Simulation summary

YbPd3Pt2 in Cmmm, #65 was studied in PBEsol (remark: doubtful: the cell and its end members may not have kept one structure), where its mixing energy relative to YbPt5 and YbPd5 in the P6/mmm structure equals -29.77 meV/atom.